With SevenNet-l3i5 (machine-learned potential), we obtain for TaNbN2 (Pmma) a cell volume per atom of 10.9 A^3/atom.
Calculations on BiO6Pb2Ta (No. 38) with PET-OMat-S (machine-learned potential) yield a cell volume per atom of 17.9 A^3/atom.
Calculations on C2ScTi (No. 166) (-1% uniaxial strain along [0001]) with SevenNet-l3i5 (machine-learned potential) yield a cell volume per atom of 11.3 A^3/atom.
Calculations on Mo2S3Se (P3m1) with PBE+D3(BJ) yield a cell volume per atom of 17.8 A^3/atom.